First-principles data

Crystal  Case  Theory  Remark  log10 of the uptake selectivity for Ru(0001) over Si$_3$N$_4$ (ratio of rates) at 150 °C  log10 of the uptake selectivity for Ru(0001) over Si$_3$N$_4$ (ratio of rates) at 250 °C  log10 of the uptake selectivity for Ru(0001) over Si$_3$N$_4$ (ratio of rates) at 350 °C
clean Ru(0001) vs. a-Si$_3$N$_4$ bearing 4.3 NH$_2$/nm² and 4.3 NH/nm²  initial uptake of bis(ethylcyclopentadienyl)ruthenium after the inhibitor diethyl disulfide (100 Pa; a full layer wherever it stays), precursor at 10 Pa  transition-state theory on optB88-vdW//r2SCAN+rVV10 (no better than guessing on published processes)  r2SCAN+rVV10 missed its lab check on sticking probabilities; first steps on ideal surfaces, not a film's selectivity; one patch of a glass that a learned potential made; the slab has a lower form; this approach missed its lab check on selectivity; uptake on Ru(0001) is rough; uptake on Si3N4 is rough  15.3  12.4  10.4